First-principles data

Al$_3$Ga$_3$In (I4mm, tetragonal) | DFT-r2SCAN | RMS Fermi velocity v$_F$,rms: 12.80 10⁵ m/s
ScTi2VB8 (Fmmm) | DFT-PBEsol | resistivity of a square wire of width 8 nm at room temperature: 33.9 μΩ cm
Ca3InO2 (P63/mmc) | DFT-r2SCAN | formation energy: -2.21 eV per atom
NbVO5 (Pnma) | r2SCAN+U | volume: 14.8 A^3/atom